Calculated properties

Ca7Bi2TeI6 [P-31m], H interstitial by the study of a defect (r2SCAN, against HSE06's band edges) -> E_form (mid-gap Fermi level, growth conditions favoring the defect) 1.28 eV
ordered Ga0.75Al0.25N [Pmn2_1], F incorporated on the N sublattice by the study of a defect (r2SCAN, against HSE06's band edges) -> E_form (mid-gap Fermi level, growth conditions favoring the defect) 1.96 eV